Computed values

GaCuMg4 in I422, (110) in-plane biaxial strain of +0.8% by PBEsol => density of states within about 0.2 eV of the Fermi energy 0.368 states/eV per atom, avg. in-plane stress (+ = tension) 0.802 GPa
InAg2Ni2Pd in P3m1 by PBEsol => density of states within about 0.2 eV of the Fermi energy 0.603 states/eV per atom
Gd2B3C2 in Cmmm, [001] axis strained by +1.5%, remaining dimensions unchanged by HSE06 => density of states within about 0.2 eV of the Fermi energy 0.216 states/eV per atom, spin polarisation near the Fermi level 13.59 %, largest local magnetic moment (spin contribution) 7.068 μB
ordered Mg0.5Zn0.5La2Ag in R-3m, under uniaxial strain of +1% in the [0001] direction by LDA+SOC => density of states within about 0.2 eV of the Fermi energy 1.185 states/eV per atom
Ti4MoN5 in I4/mmm, fixed HfTi4N5 cell by TM => density of states within about 0.2 eV of the Fermi energy 0.461 states/eV per atom
SnNiCu2 in P4/mmm by PBEsol => density of states within about 0.2 eV of the Fermi energy 0.441 states/eV per atom, mean magnitude of the group velocity on the Fermi surface 7.041 10⁵ m/s
Fe4Co4Mn in I4/mmm by r2SCAN (remark: doubtful: it relaxed to a cell whose proportions differ from the given one's by over 8%) => density of states within about 0.2 eV of the Fermi energy 0.588 states/eV per atom, spin polarisation near the Fermi level -56.24 %, elastic stiffness c11 393.5 GPa, elastic stiffness c12 46.12 GPa, elastic stiffness c13 120.3 GPa, elastic stiffness c33 259.7 GPa
Al5Ni3Pt2 in P2/m, [001] axis strained by +2.4%, remaining dimensions unchanged by r2SCAN => density of states within about 0.2 eV of the Fermi energy 0.343 states/eV per atom, ΔE vs. the undeformed cell 6.202 meV per atom, uniaxial stress (+ tensile, − compressive) 6.252 GPa
Al2MoNbTi in P-1, [001] axis strained by +2%, remaining dimensions unchanged by r2SCAN => density of states within about 0.2 eV of the Fermi energy 0.721 states/eV per atom, ΔE vs. the undeformed cell 4.499 meV per atom, uniaxial stress (+ tensile, − compressive) 4.671 GPa
CuBa2O2F2 in I4/mmm, at 4 gigapascals by WC => density of states within about 0.2 eV of the Fermi energy 0.105 states/eV per atom
ordered GaSe0.2S0.8 in Immm by HSE06 => density of states within about 0.2 eV of the Fermi energy 0.341 states/eV per atom
In4AgNi2 in R-3m by PBEsol => density of states within about 0.2 eV of the Fermi energy 0.474 states/eV per atom, G_Hill 27.99 GPa, VRH Young's modulus 75.76 GPa, elastic stiffness c11 113.7 GPa, elastic stiffness c12 71.92 GPa, elastic stiffness c13 69.66 GPa